First-principles data

[PBE+D3(BJ)] Sn2SSe3 in C2/m, monoclinic, +2% (100) biaxial strain: longest Se bond length in the first coordination shell = 2.758 Å, strain perpendicular to the (100) plane = -2.449 %
[DFT-PBE] Cd4SSe2Te in Cm, monoclinic, uniaxial strain ε = -2% along [010]: longest Se bond length in the first coordination shell = 2.700 Å, average lateral strain = 0.671 %